First-principles data

According to HSE, the Ga(Si)–Liᵢ center in quartz (SiO₂) in P3₂21 (charge -1, spin 1/2, about C1 symmetry, nucleus: O with 1 Si at 1.58 Å, 1 Li at 1.80 Å and 1 Ga at 2.11 Å, 2.11 Å from the atom with the most spin) (remark: this charge is never the stable one) has an integrated p spin density inside the atomic PAW sphere of 0.095 electrons.
According to r2SCAN with HSE06 band edges, an I(P) center in ordered Ga₀.₂₅Al₀.₇₅P in P4̄3m (ordered phase of the alloy) (remark: a further charge may be stable) has a highest thermodynamically stable charge state of 2 e and a lowest value of q among the stable charge states of 0.00 e.
At the HISS level, the C(Si)–Sb(Si) center in c-Si (spin state with total moment 1 μB for defect charge 0 and 0 μB for defect charge -1) (remark: such values missed their lab check) shows a free-to-bound emission linewidth at 0 K (hole capture in charge state -1) of 0.19 eV.
At the ωB97M-V/SMD//B3LYP-D4 level, the second intermediate in the aqueous cleavage of the B-O bond of B(OH)2-OSi(OH)3 (a cluster model of borosilicate glass) by acid hydrolysis with H3O⁺ (2 further explicit waters, etchant at 1 mol/L, associative path; at this point: adduct) shows a B-O Wiberg bond order (bond to the leaving group) of 0.57, a partial charge on the central B from IAO population analysis of 0.93 e and an IAO charge on the leaving O of -0.77 e.
According to r²SCAN, an O atom (bonded to 3 In and 1 Ga; to 2 In, 1 Ga and 1 Zn without the defect; 3.73 Å from the defect) at interstitial H (charge -1; as a hydroxyl; nearest metals Ga at 2.5 Å, In at 2.6 Å, In at 2.7 Å, In at 3.0 Å and In at 3.2 Å) in amorphous In-Ga-Zn oxide (In:Ga:Zn = 2:3:1) (remark: not checked against measurements; a learned potential made the glass; it may ionize in a larger cell; metals trap two of the electrons, and in HSE06 such forms are almost never as stable as charge +1; without the cell's charged background, about 0.2 eV higher per unit of positive charge; with the core hole its sign may differ) has an initial-state chemical shift of the O 1s binding energy from its mean in the defect-free film of -0.82 eV and a change in the atom's initial-state O 1s binding energy on introducing the defect of -0.86 eV.
At the RPBE ΔSCF on r2SCAN+rVV10 geometries level, a C atom (bonded to O and Co, and to Ru of the surface; one of 2 alike) of intact adsorbed dicobalt hexacarbonyl tert-butylacetylene on bare RuAl (110) substrate (adsorbed at a surface density of 1.00 × 10¹⁴ per cm²) (remark: not checked against measurements; partly dissociated, with a bond stretched by over 18%; at best metastable, as a reacted form is lower) shows a core-level C 1s binding-energy shift (relative to C bonded to O and Co in gaseous CCTBA, a mean over 6 such atoms, after adding the adsorbate-free surface's work function) of -3.14 eV.
According to r²SCAN, an O atom (bonded to 3 In and 1 Zn; 2.51 Å from the defect) at an O vacancy with one H 2.9 Å away (charge -1; as H on metal; the missing O was bonded to 3 In and 1 Zn; the metals nearest to the vacant site are In at 1.9 Å, In at 2.1 Å, Zn at 2.2 Å, In at 2.2 Å and In at 3.6 Å) in amorphous In-Ga-Zn oxide (In:Ga:Zn = 4:1:1) (remark: not checked against measurements; a learned potential made the glass; it may ionize in a larger cell; metals trap two of the electrons, and in HSE06 such forms are almost never as stable as charge +1; without the cell's charged background, about 0.2 eV higher per unit of positive charge; with the core hole its sign may differ) has an initial-state chemical shift of the O 1s binding energy from its mean in the defect-free film of 0.12 eV and a change in the atom's initial-state O 1s binding energy on introducing the defect of 0.28 eV.
According to PBEsol on HSE06 geometries, the Cl(O)–Ge(Al) center in alpha-Al₂O₃ (charge +1, spin 1/2, about C1 symmetry, nucleus: Al with 5 O at 1.77 to 2.02 Å and 1 Cl at 2.12 Å, 4.07 Å from the atom with the most spin) (remark: this charge is never the stable one) has a ²⁷Al quadrupolar coupling constant of -5.22 MHz and a net spin within the atom's Voronoi cell of 0.004 electrons.
According to r2SCAN on r2SCAN+rVV10 geometries, a free-standing (111) slab of polar orthorhombic (Pca21) ZrO₂ with 6 cation layers (polar axis c, with 1 × (OH⁻ added on the positive face and H⁺ added on the negative face), doped with 1 Ge for Zr per 46 Å² cell, dopants in the outermost cation layer at the polarization's negative face) (remark: not checked against measurements; includes a lasting rearrangement of the host) has a Ge dissolution energy from rutile-phase GeO₂, with monoclinic ZrO₂ as by-product of 0.562 eV per Ge.
At the rev-vdW-DF2 level, the band of the Mo-F stretch of F bonded to Al and Mo (the 2nd highest in wavenumber of 3 such; one mode per cell) at the reacting site after the step MoF6 → MoF5* + F* on bare aluminum (111) substrate (cell area 1.1 nm²) (remark: the product may have lower forms) shows an average length of the stretching bonds of 2.122 angstrom.
At the rev-vdW-DF2 level, SiHCl3 adsorbed on Si-terminated TaSi2(10-12) precovered with 7.9 Cl per nm² (1.53 nm² cell) (remark: this method missed its lab check on clean surfaces; the surface itself rearranges; the layer rearranges into a lower form than its reference; an adsorbed state may be short-lived; may include a further rebuilding of the surface; the clean surface was searched harder than the layer) shows a change in adsorption energy relative to the clean surface (positive = weaker binding) of 0.11 eV.
According to r²SCAN, a Fᵢ center in Pd in Fm3̄m (lowest-energy site, F coordinated by 4 Pd) (remark: run without spin, though r2SCAN would give the crystal moments; rough, from a coarse k-mesh) has a defect relaxation volume of 16.8 Å^3.